As measured, TiCaO3 (Pnma) has a formation enthalpy of -1658.5 kJ/mol (298 K). According to r2SCAN, perovskite TiCaO3 in Pnma, #62 has a formation energy of -3.46 eV atom⁻¹.
According to rev-vdW-DF2, BiPo2Te2 in R-3m, #166 has a formation energy of -0.07 eV atom⁻¹.
At the r2SCAN level, YGeSbTe4 in Pnma, #62 shows a formation energy of -0.64 eV atom⁻¹.
According to r2SCAN+rVV10, Al3CdSiN5 in P21, #4 has a formation energy of -1.28 eV atom⁻¹.
According to r2SCAN+rVV10, Hf5Rb2Cs8O2F30 in P-1, #2 has a formation energy of -3.49 eV atom⁻¹.
According to HSE06+D3, Hf11PtS24 in P-31m, #162 has a formation energy of -1.64 eV atom⁻¹.
At the r2SCAN level, Pd2Cu3AgO6 in Pmna, #53 shows a formation energy of -0.62 eV atom⁻¹.
According to r2SCANh, Zn2CdTeI2Br2 in I-4m2, #119 has a formation energy of -0.82 eV atom⁻¹.
Measurements on CuInTe2 (I-42d) find a formation enthalpy of -107.1 kJ/mol. According to r2SCAN, CuInTe2 in I-42d has a formation energy of -0.37 eV atom⁻¹.
At the r2SCAN+U level, Pd2MnF6 in C2/m, #12 shows a formation energy of -1.90 eV atom⁻¹.
At the r2SCAN+rVV10 level, SnTh2N2 in I4/mmm, #139 shows a formation energy of -1.57 eV atom⁻¹.
According to HSE06, ScCu2KB2S6 in P-3, #147 has a formation energy of -0.94 eV atom⁻¹.
According to r2SCAN+U, Ag3Ga3W2O12 in Ia-3d has a formation energy of -1.68 eV atom⁻¹.
At the r2SCAN level, Hf2InC in R-3m shows a formation energy of -0.79 eV atom⁻¹.
According to r2SCAN, Ir3Ge7 in Im-3m, #229 has a formation energy of -0.23 eV atom⁻¹.
At the r2SCAN level, LiBa2UO4N in P4/mmm shows a formation energy of -2.68 eV atom⁻¹.
According to r2SCAN+rVV10, Cd5Cs2Sb4 in Cmcm, #63 has a formation energy of -0.38 eV atom⁻¹.
At the r2SCAN+rVV10 level, Ta3Te4 in P63/m, #176 shows a formation energy of -0.33 eV atom⁻¹.
According to HSE06, Ge3P5 in Cm has a formation energy of 0.00 eV atom⁻¹.
At the r2SCAN+rVV10 level, CoPrCsS3 in Cmcm, #63 shows a formation energy of -1.55 eV atom⁻¹.
At the r2SCAN level, TaMnCu6S8 in P-4m2, #115 shows a formation energy of -0.60 eV atom⁻¹.
According to r2SCAN+rVV10, SnSb2 in P6/mmm has a formation energy of 0.15 eV atom⁻¹.
According to r2SCAN, Au2Zn2CuAgSi2Te8 in P2, #3 has a formation energy of -0.20 eV atom⁻¹.
In the lab, HgF2 (fluorite (C1), Fm-3m) shows a formation enthalpy of -422.6 kJ/mol (298.15 K). According to r2SCAN, HgF2 in P42/mnm, #136 has a formation energy of -1.56 eV atom⁻¹.
According to r2SCAN, SnAg2BaTe4 in I222, #23 has a formation energy of -0.66 eV atom⁻¹.
According to HSE06+D3, ordered Hg0.5Zn0.5Te in I-42d, #122 has a formation energy of -0.36 eV atom⁻¹.
In experiments on WLi2O4 (hexagonal, R-3), the formation enthalpy is -1603.7 kJ/mol (298 K). At the r2SCAN level, WLi2O4 in P2/c, #13 shows a formation energy of -2.34 eV atom⁻¹.
According to r2SCAN, Ca2GeSe4 in Pnma, #62 has a formation energy of -1.46 eV atom⁻¹.
According to r2SCAN+rVV10, Cu4KSb2 in R-3m, #166 has a formation energy of -0.16 eV atom⁻¹.
According to r2SCAN, Pt3Pb2O8 in R-3m, #166 has a formation energy of -0.83 eV atom⁻¹.
At the r2SCAN level, MgTb2Ge2 in P4/mbm, #127 shows a formation energy of -0.89 eV atom⁻¹.
According to r2SCAN+rVV10, Ge2Te3 in R-3m, #166 has a formation energy of -0.01 eV atom⁻¹.